First-principles data

Experiment gives BN (F-43m) a band gap of 6.0 eV (cubic). With GW (G0W0 from PBE), we obtain for BN [F-43m, no. 216] a calculated band gap of 6.1 eV.